DFT-r2SCAN gives a (10-10) slab of Ti2Al (space group P-62m) (film thickness 17.3 Å) a N(E) within ~0.2 eV of EF of 0.656 states/eV per atom. rVV10 gives As_Se in Nb2Pt3S8Se2 (space group P-3m1) (1-in-6 replacement) a substitution energy of 0.55 eV. DFT-r2SCAN gives HfNi2Si2 (space group I4/mmm) a unit-cell edge length a of 3.723 Å and a cell length c of 9.628 Å. r2SCAN+rVV10 gives the (10-11) surface of BaCaBiBr (space group R-3m) (4.5 Å film) a conduction band minimum below the vacuum level of 2.54 eV. DFT-HSE06 predicts that neutral V_N (site 2 of 7) in Sc4In2AlN7 (space group Imm2) (28-atom supercell, referenced to the pure elements) (remark: doubtful: it includes the strain energy of another functional's geometry) has a ΔEf of 3.42 eV. DFT (LDA) gives a (1 0 0) slab of IrPdZnSn (space group I-4m2) (film thickness 6.2 Å) a N(E) within ~0.2 eV of EF of 0.482 states/eV per atom. DFT-r2SCAN gives Sc_Zr in TiP-type ZrP (with 25% scandium) a unit-cell edge length a of 3.710 Å, a cell length c of 12.61 Å, a mean distance between the dopant and its 6 nearest neighbours of 2.662 Å and an atomic volume change ΔΩ/Ω0 of 0.471 %. DFT-HSE06 predicts that an isolated sheet of HfTe5 (remark: doubtful) has a calculated largest energy gap near the Fermi level of 0.837 eV and a calculated gap between the highest occupied and lowest unoccupied levels of 0.837 eV. DFT-PBEsol gives a (1 1 0) slab of HfPdCuGa (space group F-43m) (film thickness 6.6 Å) a vacuum work function of 4.30 eV. vdW-DF-C09 gives MgMoF6 (space group C2/m) (remark: without LO-TO splitting) a highest phonon wavenumber at q = 0 (without LO–TO splitting) of 623 cm-1. DFT-PBEsol gives ZrCu2Ga (space group Fm-3m) a N(E) within ~0.4 eV of EF of 0.299 states/eV per atom. PET-OMAD-S (machine-learned potential) predicts that a (0 1 0) slab of Y2PdCuAl4 (space group Amm2) (film thickness 10.6 Å) has a surface formation energy of 1.46 J m-2. DFT-HSE06 gives a (10-11) slab of BaMg2P2O8 (space group P-3) (film thickness 8.0 Å) a mean nearest-neighbour (NN) spacing of 1.680 Å, a film thickness (nucleus to nucleus) of 6.499 Å and a minimum interatomic distance of 1.515 Å. DFT-PBEsol gives the (10-10) surface of Mn2Ge (space group P-62m) (16.7 Å film) a vacuum work function of 4.32 eV. DFT-HSE06 gives Nb_Ta in Sr2ScTaO6 (space group C2/m) (1-in-4 replacement) a unit-cell edge length a of 9.838 Å, a unit-cell edge length b of 5.694 Å, a cell length c of 5.717 Å, a mean distance between the dopant and its 6 nearest neighbours of 1.980 Å and an atomic volume change ΔΩ/Ω0 of -0.081 %. DFT-PBEsol predicts that Zr2ZnAl (space group Amm2) (remark: without LO-TO splitting) has a highest phonon wavenumber at q = 0 (without LO–TO splitting) of 345 cm-1. DFT-HSE06 predicts that Sn_As in chalcopyrite MgSiAs2 (space group I-42d) (with 5% tin) has a unit-cell edge length a of 5.947 Å, a cell length c of 10.76 Å, a mean distance between the dopant and its 4 nearest neighbours of 2.692 Å and an atomic volume change ΔΩ/Ω0 of 1.545 %. DFT-PBEsol predicts that ScInZnSe3 (space group Cmcm) has a harmonic mean of the directional hole effective masses of 1.219 m0, a Hill shear modulus of 15.32 GPa, a Young's modulus (Voigt–Reuss–Hill average) of 39.91 GPa, a Voigt-Reuss-Hill Poisson ratio ν_VRH of 0.303 and a polycrystalline longitudinal sound velocity of 3.146 km/s. DFT-r2SCAN gives Ba2TiMoO6 (space group I4/mmm) a N(E) within ~0.4 eV of EF of 0.351 states/eV per atom. DFT-PBEsol gives Cd_Li in LiLa2AuO2Se2 (space group P-4m2) (1-in-4 replacement) a calculated largest energy gap near the Fermi level of 0.910 eV and a calculated gap between the highest occupied and lowest unoccupied levels of 0.000 eV. r2SCAN+D3(BJ) gives Te_Se (site 2 of 3) in HfPt2S3Se3 (space group P3m1) (1-in-12 replacement) a calculated largest energy gap near the Fermi level of 0.249 eV and a calculated gap between the highest occupied and lowest unoccupied levels of 0.249 eV. HSE06+D3(BJ) predicts that SiGe3S8 (space group P1) has a calculated band gap Eg of 3.56 eV. HISS+SOC predicts that the (110) surface of TaNb2W3 (space group P4/mmm) (6.8 Å film) has a vacuum work function of 4.92 eV. DFT-HSE06 predicts that BiAs3 (space group R-3m) (remark: doubtful: it includes the strain energy of another functional's geometry) has an E_form of 0.02 eV atom⁻¹.